{"formula": "cubic K₂SiH₆", "xc": "the Wannier-Mott model (on r2SCAN's masses and permittivity)", "radius of the exciton by the Wannier-Mott model [Å]": 3.6, "binding energy of the exciton by the Wannier-Mott model [eV]": 0.716}
{"formula": "Na₂MgSnTe₄", "sg": "Pmn2₁, #31", "xc": "the Wannier-Mott model (on r2SCAN's masses and permittivity)", "radius of the exciton by the Wannier-Mott model [Å]": 11.6, "binding energy of the exciton by the Wannier-Mott model [eV]": 0.122}
{"formula": "NaMgSb", "sg": "Pnma, #62", "xc": "the Wannier-Mott model (on r2SCAN's masses and permittivity)", "radius of the exciton by the Wannier-Mott model [Å]": 37.0, "binding energy of the exciton by the Wannier-Mott model [eV]": 0.023}
{"formula": "β-LiAsSe₂", "xc": "the Wannier-Mott model (on r2SCAN's masses and permittivity)", "radius of the exciton by the Wannier-Mott model [Å]": 20.6, "binding energy of the exciton by the Wannier-Mott model [eV]": 0.038}